Relaxed structures from a DFT study of randomly placed Mg atoms on Al sites in CuAl2 (I4/mcm); 2.9 per 100 lattice sites, or 4% of the Al sites

They can include metastable forms, forms that only their symmetry keeps from distorting, and reference structures, such as a clean host or a free molecule. Many lattices were held, and may come from another functional. Learned potentials proposed many of the starting structures, and made any amorphous part.

A periodic cell (134 Al, 70 Cu and 6 Mg atoms), relaxed in PBEsol with the lattice free:
210
Lattice="-12.0163 -5.9904 4.7649 -6.0655 12.0487 -4.8236 -3.0377 -9.0413 -12.0642" pbc="T T T"
Cu -9.12 3.002 -15.684
Al -8.144 -0.982 -14.478
Al -10.078 0.937 -14.483
Cu -9.009 -3.012 -13.252
Cu -12.107 0.027 -13.27
Cu -9.126 3.011 -13.267
Al -3.99 -6.99 -12.061
Al -14.163 -5.089 -12.059
Al -8.102 -5.08 -12.053
Al -17.155 -3.954 -12.108
Al -5.084 -3.98 -12.072
Al -19.069 -2.025 -12.122
Al -13.047 -2.045 -12.08
Al -10.034 -0.953 -12.055
Al -16.049 -0.942 -12.124
Al -14.137 0.965 -12.08
Al -11.157 2.064 -12.058
Al -11.125 -3.964 -12.05
Al -6.996 -2.066 -12.046
Al -8.147 0.959 -12.017
Cu -9.065 -9.029 -10.887
Cu -18.109 -6.025 -10.914
Cu -12.076 -6.022 -10.886
Cu -6.049 -6.026 -10.869
Cu -15.067 -3.018 -10.904
Cu -9.06 -3.011 -10.855
Cu -12.099 0.002 -10.869
Cu -6.064 0.011 -10.859
Cu -9.091 3.047 -10.867
Al -9.99 -11.097 -9.703
Al -13.03 -9.986 -9.711
Al -7.007 -9.999 -9.674
Al -17.127 -8.057 -9.702
Al -11.125 -8.077 -9.692
Al -5.098 -8.082 -9.657
Al -14.139 -6.959 -9.692
Al -8.109 -6.98 -9.685
Al -10.025 -5.05 -9.668
Al -3.974 -5.07 -9.688
Al -16.054 -5.043 -9.701
Al -19.246 -4.125 -9.708
Al -13.03 -3.953 -9.698
Al -6.984 -3.943 -9.69
Mg -17.219 -2.1 -9.696
Al -11.122 -2.033 -9.661
Al -5.081 -2.026 -9.669
Al -14.149 -0.967 -9.674
Al -20.158 -0.934 -9.709
Al -8.136 -0.916 -9.685
Al -16.07 0.947 -9.696
Al -10.051 0.985 -9.674
Al -13.051 2.053 -9.674
Al -7.027 2.08 -9.672
Al -11.139 3.978 -9.664
Al -8.096 5.087 -9.653
Cu -12.04 -12.014 -8.495
Cu -9.038 -9.068 -8.487
Cu -15.06 -9.007 -8.502
Cu -18.102 -6.011 -8.496
Cu -12.103 -5.98 -8.489
Cu -6.06 -6.045 -8.473
Cu -15.059 -3.017 -8.475
Cu -9.077 -2.981 -8.462
Cu -12.091 0.011 -8.468
Cu -6.064 0.036 -8.457
Cu -18.137 0.067 -8.494
Cu -15.096 3.015 -8.481
Cu -9.07 3.029 -8.466
Cu -6.035 6.002 -8.442
Al -14.103 -11.052 -7.302
Al -11.093 -9.953 -7.279
Al -7.012 -8.08 -7.262
Al -13.008 -8.029 -7.293
Al -16.036 -6.954 -7.306
Al -4.007 -6.967 -7.261
Mg -9.957 -6.923 -7.272
Al -14.126 -5.042 -7.264
Al -11.111 -3.962 -7.256
Al -17.138 -3.94 -7.28
Mg -5.124 -3.893 -7.257
Al -19.066 -2.021 -7.3
Al -13.022 -2.044 -7.271
Al -16.031 -0.929 -7.284
Al -10.038 -0.932 -7.256
Al -4.002 -0.947 -7.259
Al -14.127 0.981 -7.262
Al -8.118 0.983 -7.253
Al -17.14 2.09 -7.289
Al -11.13 2.069 -7.266
Al -13.036 3.988 -7.283
Al -7.012 3.976 -7.263
Al -10.031 5.079 -7.265
Al -2.101 -5.043 -7.25
Al -7.954 -4.901 -7.248
Al -7.152 -1.89 -7.249
Al -5.094 2.069 -7.227
Al -8.112 6.99 -7.234
Cu -12.064 -11.995 -6.1
Cu -9.033 -9.07 -6.054
Cu -15.054 -8.99 -6.105
Cu -12.084 -5.982 -6.058
Cu -15.075 -2.98 -6.076
Cu -18.074 0.004 -6.103
Cu -12.079 0.01 -6.064
Cu -15.071 3.039 -6.078
Cu -9.066 3.03 -6.064
Cu -12.08 6.034 -6.067
Cu -6.036 -6.04 -6.037
Cu -9.076 -2.971 -6.042
Cu -3.015 -2.951 -6.042
Cu -6.054 0.03 -6.042
Cu -6.049 6.017 -6.044
Cu -9.079 9.051 -6.038
Al -13.018 -9.963 -4.907
Al -14.101 -6.938 -4.88
Al -16.025 -5.031 -4.884
Al -9.992 -5.045 -4.863
Al -13.023 -3.942 -4.865
Al -17.108 -2.02 -4.876
Al -14.127 -0.934 -4.862
Al -3.961 0.932 -4.873
Al -16.035 0.988 -4.889
Al -10.041 0.967 -4.869
Al -13.039 2.056 -4.873
Al -7.014 2.064 -4.852
Mg -18.971 2.162 -4.89
Al -11.144 3.956 -4.903
Al -14.117 5.086 -4.867
Al -8.116 5.08 -4.865
Al -10.03 6.998 -4.861
Al -7.021 8.073 -4.85
Al -11.099 -8.067 -4.839
Al -8.084 -6.978 -4.848
Al -3.936 -5.04 -4.823
Al -6.971 -3.933 -4.819
Al -11.115 -2.031 -4.849
Al -5.066 -2.024 -4.832
Al -2.042 -0.954 -4.82
Al -8.116 -0.911 -4.806
Al -5.07 3.961 -4.836
Cu -15.016 -8.968 -3.705
Cu -12.041 -5.984 -3.659
Cu -15.062 -2.992 -3.668
Cu -9.036 -2.996 -3.651
Cu -12.075 0.017 -3.653
Cu -15.056 3.034 -3.657
Cu -9.094 2.977 -3.665
Cu -12.076 6.034 -3.664
Cu -6.01 -6.003 -3.648
Cu -3.034 -2.979 -3.613
Cu -6.037 0.003 -3.641
Cu -2.998 2.995 -3.621
Cu -5.989 6.03 -3.646
Cu -9.084 9.058 -3.632
Al -12.979 -8.023 -2.478
Al -9.965 -6.946 -2.494
Al -14.091 -5.035 -2.457
Al -8.061 -5.042 -2.45
Al -11.08 -3.931 -2.453
Al -13.011 -2.037 -2.464
Al -16.015 -0.939 -2.474
Al -10.007 -0.942 -2.452
Al -17.113 2.082 -2.464
Al -13.02 3.986 -2.452
Al -10.178 4.879 -2.452
Al -14.095 7.025 -2.451
Al -5.063 -3.955 -2.415
Al -6.983 -2.046 -2.447
Al -0.951 -2.049 -2.407
Al -3.979 -0.955 -2.422
Al -2.047 0.949 -2.408
Al -14.113 0.981 -2.449
Al -8.088 0.968 -2.436
Al -4.91 1.895 -2.422
Al -11.129 2.05 -2.441
Mg -6.939 3.904 -2.43
Al -3.973 5.047 -2.42
Al -15.996 5.128 -2.422
Mg -8.148 6.904 -2.416
Al -11.1 8.076 -2.432
Cu -12.017 -5.969 -1.256
Cu -15.052 -2.982 -1.261
Cu -15.068 3.044 -1.254
Cu -9.027 -2.988 -1.246
Cu -12.055 0.008 -1.247
Cu -6.027 -0.015 -1.223
Cu -9.088 2.982 -1.215
Cu -2.996 3.008 -1.205
Cu -12.06 6.029 -1.24
Al -12.984 -3.939 -0.056
Al -16 0.978 -0.077
Al -17.139 3.986 -0.099
Al -10.89 -7.872 -0.038
Al -9.961 -5.032 -0.046
Al -6.969 -3.961 -0.044
Al -11.075 -2.028 -0.038
Al -5.057 -2.047 -0.01
Al -2.056 -0.961 0.001
Al -14.098 -0.939 -0.045
Al -8.081 -0.937 -0.031
Al -3.952 0.94 0.014
Al -10.012 0.957 -0.027
Al -6.995 2.049 -0.025
Al -13.03 2.056 -0.042
Cu -12.013 -5.968 1.165
Cu -9.013 -2.995 1.16
Cu -12.051 0.02 1.159
Al -11.055 -3.927 2.373
Al -12.978 -2.025 2.355
Cu -12.014 -5.988 3.564

A periodic cell (134 Al, 70 Cu and 6 Mg atoms), relaxed in PBEsol with the lattice free:
210
Lattice="-2.9692 -3.0912 -12.1054 -2.9764 -15.0868 2.3315 -14.9711 3.0561 2.4608" pbc="T T T"
Cu -5.939 -6.097 -10.915
Cu -8.947 -3.096 -10.884
Cu -2.947 -3.084 -10.889
Al -6.858 -16.11 -9.741
Al -7.974 -13.089 -9.75
Al -9.881 -11.166 -9.721
Al -6.884 -10.067 -9.726
Al -4.988 -8.133 -9.719
Al -10.803 -7.954 -9.695
Al -7.98 -7.049 -9.712
Al -9.898 -5.125 -9.672
Al -3.899 -5.127 -9.684
Al -12.898 -4.033 -9.687
Al -6.907 -4.049 -9.697
Al -10.986 -2.118 -9.661
Al -4.998 -2.118 -9.675
Al -13.963 -1 -9.666
Cu -8.922 -15.16 -8.541
Cu -11.897 -12.158 -8.517
Cu -5.948 -12.11 -8.533
Cu -14.977 -9.05 -8.491
Cu -8.917 -9.1 -8.497
Cu -17.935 -6.055 -8.48
Cu -11.961 -6.064 -8.478
Cu -5.956 -6.084 -8.497
Cu -8.953 -3.081 -8.466
Cu -2.967 -3.059 -8.47
Cu -14.926 -3.042 -8.459
Al -6.881 -14.19 -7.35
Al -10.983 -16.128 -7.338
Al -18.83 -14.15 -7.291
Al -12.87 -14.192 -7.31
Al -9.894 -13.122 -7.322
Mg -15.819 -13.019 -7.307
Al -8.014 -11.175 -7.346
Al -19.962 -11.099 -7.287
Al -13.824 -10.971 -7.285
Al -16.994 -10.053 -7.287
Al -4.995 -10.053 -7.331
Al -11 -10.044 -7.332
Al -18.87 -8.104 -7.273
Al -12.903 -8.109 -7.279
Al -6.904 -8.122 -7.284
Al -15.894 -7.017 -7.281
Al -3.899 -7.032 -7.317
Al -13.998 -5.091 -7.264
Al -8.002 -5.099 -7.269
Al -16.98 -4.002 -7.271
Al -11.006 -4.024 -7.266
Al -5.02 -4.024 -7.289
Al -9.888 -7.007 -7.247
Al -12.893 -2.093 -7.231
Al -6.939 -2.117 -7.242
Al -15.898 -0.998 -7.231
Al -9.907 -1.018 -7.237
Cu -14.898 -15.166 -6.104
Cu -8.966 -15.19 -6.129
Cu -17.951 -12.076 -6.077
Cu -11.928 -12.122 -6.095
Cu -5.91 -12.1 -6.131
Cu -14.95 -9.058 -6.068
Cu -8.981 -9.074 -6.095
Cu -11.958 -6.066 -6.067
Cu -17.922 -6.047 -6.063
Cu -5.982 -6.038 -6.085
Cu -2.987 -3.061 -6.059
Cu -8.996 -3.062 -6.047
Cu -14.951 -3.035 -6.042
Cu -11.959 -0.028 -6.023
Al -6.913 -16.086 -4.914
Al -16.984 -14.155 -4.875
Al -10.987 -14.175 -4.894
Al -5.007 -14.138 -4.914
Al -19.965 -13.062 -4.886
Al -13.986 -13.077 -4.889
Mg -8.052 -13.052 -4.914
Al -15.89 -11.127 -4.86
Al -3.888 -11.12 -4.894
Al -10.036 -11.003 -4.864
Al -7.063 -10.2 -4.902
Al -18.869 -10.02 -4.883
Mg -5.062 -8.17 -4.877
Al -16.98 -8.095 -4.859
Al -11.017 -8.1 -4.87
Al -14.001 -7.021 -4.863
Al -8.008 -7.019 -4.878
Al -3.948 -5.119 -4.855
Al -6.965 -4.025 -4.857
Al -5.06 -2.137 -4.873
Al -12.901 -10.032 -4.84
Al -15.88 -5.08 -4.843
Al -9.923 -5.103 -4.837
Al -12.918 -4.006 -4.848
Al -11.018 -2.07 -4.819
Al -16.98 -2.044 -4.819
Al -14.013 -0.976 -4.827
Al -8.055 -1.02 -4.844
Al -15.902 0.959 -4.79
Cu -8.97 -15.171 -3.691
Cu -17.946 -12.077 -3.667
Cu -11.971 -12.107 -3.673
Cu -5.92 -12.087 -3.688
Cu -14.951 -9.074 -3.654
Cu -8.974 -9.053 -3.663
Cu -2.919 -9.089 -3.67
Cu -17.896 -6.048 -3.651
Cu -11.975 -6.048 -3.648
Cu -6.004 -6.026 -3.64
Cu -2.987 -3.067 -3.648
Cu -14.953 -3.024 -3.625
Cu -8.992 -3.047 -3.626
Cu -11.979 -0.015 -3.605
Al -4.987 -16.114 -2.514
Al -12.901 -14.156 -2.466
Al -6.883 -14.191 -2.492
Al -15.907 -13.063 -2.472
Al -9.929 -13.086 -2.48
Al -3.879 -13.04 -2.509
Al -14.02 -11.126 -2.456
Al -8.037 -11.137 -2.461
Al -16.995 -10.025 -2.452
Al -11.065 -9.995 -2.468
Al -4.996 -10.017 -2.482
Al -6.921 -8.099 -2.451
Al -9.943 -7.005 -2.46
Al -12.934 -8.078 -2.435
Al -15.887 -7.017 -2.435
Al -3.914 -7.004 -2.443
Al -14.014 -5.065 -2.426
Al -8.033 -5.082 -2.42
Al -2.019 -5.073 -2.441
Al -17.011 -3.983 -2.432
Al -11.037 -3.992 -2.437
Al -5.038 -4.001 -2.443
Al -12.922 -2.051 -2.395
Al -6.964 -2.095 -2.407
Al -0.929 -2.066 -2.419
Al -4.124 -1.145 -2.431
Al -15.911 -0.963 -2.403
Al -9.93 -0.981 -2.414
Al -14.009 0.961 -2.382
Cu -9.014 -15.163 -1.298
Cu -17.935 -12.067 -1.252
Cu -11.973 -12.092 -1.267
Cu -5.942 -12.027 -1.298
Cu -2.97 -9.059 -1.259
Cu -8.978 -9.042 -1.261
Cu -14.955 -9.063 -1.236
Cu -11.977 -6.032 -1.228
Cu -5.971 -6.042 -1.23
Cu -14.971 -3.007 -1.209
Cu -8.997 -3.034 -1.21
Cu -2.985 -3.027 -1.224
Cu -6.018 -0.051 -1.182
Cu -11.957 -0.003 -1.189
Mg -5.073 -14.192 -0.071
Al -11.009 -14.14 -0.06
Al -14.001 -13.048 -0.062
Mg -8.063 -13.002 -0.068
Al -3.915 -11.107 -0.055
Al -10.067 -10.964 -0.053
Al -6.915 -10.023 -0.075
Al -8.013 -6.997 -0.056
Al -2.026 -6.996 -0.055
Al -15.885 -11.106 -0.033
Al -12.939 -10.037 -0.048
Al -16.965 -8.054 -0.011
Al -11.045 -8.089 -0.038
Al -5.013 -8.082 -0.032
Al -14.026 -6.993 -0.029
Al -9.936 -5.06 -0.024
Al -3.925 -5.068 -0.019
Al -15.893 -5.044 0.01
Al -12.932 -3.964 -0.017
Al -6.922 -3.971 -0.049
Al -0.933 -3.974 -0.039
Al -5.045 -2.079 0.037
Al -11.023 -2.043 0.014
Al -8.039 -0.974 0.006
Al -2.004 -0.98 0
Al -14.014 -0.941 0.003
Al -9.918 0.968 0.029
Cu -17.904 -12.077 1.158
Cu -11.97 -12.068 1.16
Cu -5.94 -12.019 1.163
Cu -8.94 -9.068 1.157
Cu -14.946 -9.039 1.186
Cu -2.973 -9.03 1.155
Cu -12.017 -5.997 1.182
Cu -5.958 -6.03 1.183
Cu -14.957 -2.973 1.209
Cu -8.978 -2.992 1.203
Cu -11.963 0.022 1.23
Mg -9.839 -6.887 2.345
Al -6.896 -14.136 2.382
Al -9.911 -13.05 2.356
Al -15.886 -13.039 2.36
Al -14.014 -11.095 2.377
Al -8.001 -11.106 2.375
Al -17.006 -10.007 2.369
Al -11.007 -9.972 2.395
Al -12.909 -8.04 2.404
Al -15.915 -6.97 2.393
Al -14.034 -5.022 2.41
Al -11.031 -3.951 2.396
Al -12.918 -2.012 2.432
Al -13.994 1.003 2.459
Cu -17.885 -12.051 3.598
Cu -11.917 -12.079 3.561
Cu -14.999 -8.997 3.59

A periodic cell (134 Al, 70 Cu and 6 Mg atoms), relaxed in PBEsol with the lattice free:
210
Lattice="12.0991 -6.0182 0.0102 -2.9884 -8.9751 12.055 -3.0059 -8.969 -12.055" pbc="T T T"
Cu -2.978 -8.925 -10.857
Al 7.068 -14.047 -9.625
Al 4.026 -12.937 -9.632
Al 2.09 -11.029 -9.63
Al -0.951 -9.921 -9.634
Cu 3.089 -14.991 -8.43
Cu 0.057 -11.978 -8.424
Cu 6.077 -11.998 -8.427
Cu 3.031 -8.996 -8.424
Cu -2.965 -8.935 -8.424
Al 7.058 -15.905 -7.205
Al -0.885 -14.04 -7.199
Al 5.122 -14.025 -7.223
Al 2.094 -12.947 -7.215
Al 8.134 -12.935 -7.22
Al -2.015 -11.016 -7.222
Al 4.009 -11.043 -7.227
Al 0.981 -9.927 -7.227
Al 7.025 -9.941 -7.216
Al -0.932 -8.021 -7.224
Cu 6.117 -17.935 -6.004
Cu 3.086 -14.972 -6.022
Cu 0.035 -11.968 -6.022
Cu 6.072 -11.978 -6.024
Cu -2.983 -8.958 -6.023
Cu 3.032 -8.992 -6.021
Cu 0.001 -5.988 -6.021
Al 7.055 -19.996 -4.805
Al 2.095 -16.983 -4.82
Al 8.153 -17.01 -4.798
Al -0.914 -15.91 -4.818
Al 5.127 -15.903 -4.808
Al 1.019 -14.014 -4.812
Al 7.065 -14.015 -4.821
Al -2.013 -12.886 -4.828
Al 4.028 -12.924 -4.821
Al 2.092 -11.032 -4.82
Al 8.123 -11.046 -4.821
Al -0.943 -9.924 -4.819
Al 5.091 -9.941 -4.822
Al 0.983 -8.027 -4.817
Al 7.016 -8.042 -4.824
Al -2.046 -6.92 -4.821
Al 3.985 -6.944 -4.821
Al -0.971 -3.938 -4.82
Cu 6.092 -17.94 -3.602
Cu 3.077 -14.954 -3.61
Cu -2.957 -14.897 -3.623
Cu 0.044 -11.958 -3.616
Cu 6.072 -11.982 -3.621
Cu -2.989 -8.959 -3.616
Cu 3.042 -8.987 -3.62
Cu 9.06 -9.007 -3.617
Cu -0.003 -5.989 -3.614
Al 4.936 -19.83 -2.403
Al 2.099 -18.88 -2.424
Al -2.029 -16.969 -2.398
Al 4.018 -17.008 -2.428
Al 1.011 -15.897 -2.412
Al 7.068 -15.921 -2.404
Mg -5.131 -15.794 -2.364
Al -0.913 -13.998 -2.416
Al 5.121 -14.029 -2.412
Al -3.95 -12.887 -2.395
Al 2.094 -12.919 -2.41
Al 8.132 -12.932 -2.417
Al -2.007 -11.016 -2.42
Al 4.01 -11.025 -2.421
Al 10.057 -11.042 -2.409
Al 1.003 -9.93 -2.409
Al 7.015 -9.945 -2.42
Al 11.101 -8.057 -2.419
Al -0.928 -8.035 -2.419
Al 5.091 -8.046 -2.424
Al 2.052 -6.951 -2.419
Al 8.102 -6.967 -2.421
Al 3.973 -5.059 -2.419
Al 0.931 -3.938 -2.408
Cu 3.054 -20.952 -1.187
Cu 6.089 -17.955 -1.183
Cu 0.035 -17.93 -1.198
Cu 3.046 -14.968 -1.203
Cu -2.943 -14.925 -1.192
Cu 0.047 -11.972 -1.21
Cu 6.038 -11.959 -1.219
Cu -2.947 -8.99 -1.215
Cu 3.05 -8.98 -1.212
Cu 9.068 -9.02 -1.209
Cu 0.006 -5.99 -1.204
Cu 6.078 -6.044 -1.214
Cu 2.971 -2.967 -1.209
Al 5.129 -21.899 0.019
Al 7.083 -20.004 0.037
Al 1.156 -19.85 0.027
Al -2 -18.914 0.022
Al -3.911 -17.007 0.01
Al 2.09 -17.002 0.015
Al 8.159 -17.03 0.007
Al 4.954 -16.068 0.032
Al -0.924 -15.904 0.016
Mg 6.997 -14.093 0.004
Al 1.007 -14.019 -0.003
Al -2.006 -12.905 0.008
Al 4.021 -12.939 0.002
Al 8.085 -11.066 -0.011
Al 2.096 -11.029 -0.009
Al -0.916 -9.942 -0.007
Al 5.086 -9.941 -0.006
Al 7.03 -8.073 -0.004
Al 1.005 -8.038 -0.014
Al 10.022 -6.963 -0.003
Al -2.055 -6.94 0.008
Al 4.033 -6.944 -0.001
Al 2.096 -5.053 -0.036
Al 8.102 -5.059 0.008
Al -0.974 -3.962 -0.015
Mg 5.138 -3.912 0
Al 0.954 -2.042 0.003
Al 4.018 -18.9 0.057
Cu 3.103 -20.968 1.229
Cu 6.099 -17.991 1.229
Cu 0.047 -17.939 1.226
Cu -2.965 -14.955 1.216
Cu 3.032 -14.975 1.224
Cu 0.052 -11.99 1.197
Cu 6.041 -11.966 1.216
Cu -2.952 -8.999 1.214
Cu 3.055 -8.986 1.196
Cu 9.055 -9.049 1.195
Cu 0.018 -6.017 1.197
Cu 6.093 -6.046 1.221
Cu 3.011 -2.986 1.219
Al 5.148 -20.03 2.434
Al -2.009 -17.009 2.42
Al -5.002 -15.895 2.43
Al 1.005 -15.924 2.44
Al 7.055 -15.94 2.43
Al -0.919 -14.019 2.415
Al 5.102 -14.049 2.412
Al 8.134 -12.952 2.427
Al -3.944 -12.919 2.425
Al 2.089 -12.937 2.417
Al 10.077 -11.055 2.424
Al -2 -11.045 2.398
Al 4.007 -11.039 2.408
Al 1.026 -9.965 2.399
Al 7.015 -9.954 2.41
Al -0.892 -8.086 2.376
Al 5.108 -8.053 2.412
Mg 11.215 -8.118 2.412
Al 2.096 -6.967 2.394
Al 8.145 -6.984 2.402
Al 4.022 -5.073 2.443
Al 1.134 -4.109 2.421
Al 2.115 -18.91 2.465
Al 4.02 -17.04 2.464
Cu 6.095 -17.976 3.63
Cu -2.96 -14.959 3.627
Cu 3.06 -14.987 3.628
Cu 0.039 -11.988 3.61
Cu 6.03 -12.025 3.616
Cu -2.984 -9.012 3.608
Cu 3.067 -8.999 3.613
Cu 9.085 -8.991 3.622
Cu 0.062 -6.024 3.612
Al 7.075 -20.017 4.833
Al 2.096 -17.024 4.84
Al 8.147 -17.049 4.837
Al -0.931 -15.927 4.834
Al 5.115 -15.928 4.831
Al 0.998 -14.036 4.816
Al 7.043 -14.031 4.828
Al 4.005 -12.954 4.826
Al -2.025 -12.926 4.817
Mg 8.177 -11.111 4.835
Al 2.095 -11.049 4.807
Al 5.116 -9.966 4.818
Al -0.937 -9.949 4.811
Al 7.059 -8.066 4.833
Al 1.016 -8.05 4.81
Al -1.89 -7.073 4.761
Al 4.048 -6.959 4.825
Al -0.952 -3.946 4.817
Cu 6.09 -17.974 6.034
Cu 3.044 -14.978 6.034
Cu 9.081 -15 6.029
Cu 0 -12.017 6.017
Cu 6.019 -12.012 6.05
Cu 3.086 -8.976 6.02
Cu 0.044 -5.969 6.022
Al 7.024 -15.935 7.233
Al -0.943 -14.034 7.238
Al 5.089 -14.04 7.246
Al 2.044 -12.927 7.232
Al -2.03 -11.022 7.227
Al 3.972 -11.022 7.248
Mg 0.928 -9.877 7.234
Al 7.004 -9.91 7.214
Al 8.102 -12.93 7.257
Al -1.088 -7.882 7.261
Cu 3.043 -14.97 8.437
Cu 9.044 -15.004 8.44
Cu 6.021 -11.983 8.447
Cu -0.016 -12.006 8.452
Cu 3.068 -8.96 8.456
Al -0.98 -9.9 9.637
Al 7.024 -14.031 9.667
Al 4.004 -12.937 9.657
Al 2.075 -11.028 9.655
Cu 9.072 -15.015 10.867
